{"compound": "rock-salt TiC", "system": "Ti-site Y", "method": "r2SCAN meta-GGA", "remark": "not checked against measurements", "isotropic elastic dipole (positive for lattice expansion) [eV]": 17.8}
{"compound": "c-BN", "system": "Be in an interstitial position, ground-state configuration along the migration path", "method": "r2SCAN meta-GGA", "remark": "not checked against measurements", "isotropic elastic dipole in charge state +2 with the Fermi level at the VBM (positive for lattice expansion) [eV]": 16.5}
{"compound": "zinc-blende ZnTe", "system": "Zn-site Ge, ground-state structure at each charge state q", "method": "HSE06 hybrid DFT", "remark": "not checked against measurements", "principal value of the isotropic elastic dipole tensor, P, for q = 0 (positive = expansive) [eV]": 5.1}
{"compound": "diamond-cubic Ge", "space_group": "Fd-3m, no. 227", "system": "P-Sn pair (P_{Ge}–Sn_{Ge}), ground-state structure at each charge state q", "method": "HSE06 hybrid DFT", "isotropic elastic dipole in charge state +1 with the Fermi level at the VBM (positive for lattice expansion) [eV]": 3.1}